Simulation summary

At the harmonic transition-state theory on optB88-vdW//rev-vdW-DF2 level, the reaction Ti(N(CH3)2)(Cp)* → Ti(Cp)* + N(CH3)2* on Al-terminated γ-TiAl(110) (remark: the same calculation in rev-vdW-DF2 missed its lab check on barriers) shows a log10 of the forward rate constant in s⁻¹ (200 °C) of 3.2, a log10 of the forward rate constant in s⁻¹ (300 °C) of 5.0, a log10 of the forward rate constant in s⁻¹ (400 °C) of 6.3 and a log10 of the backward rate constant in s⁻¹ (300 °C, per site at unit coverages) of 5.3.
According to r2SCAN+rVV10, a free-standing h-BN monolayer with one B vacancy and one He atom on its surface (physisorbed) has a net spin moment of 1 μB, a size of the largest atomic moment that opposes the main one (in its PAW sphere) of 0.55 μB and a size of the largest atomic moment (in its PAW sphere) of 0.61 μB.